Q: What does HSE06 on r²SCAN geometries give for an O atom (bonded to 2 In and 1 Zn at 1.95 to 2.09 Å) in InGaZnO4 (amorphous, low density, 4.75 g/cm³) (melt-quench model no. 4, without defects) (remark: such values missed their lab check; a learned potential made the glass)?
A: The ¹⁷O C_Q is 5.70 MHz.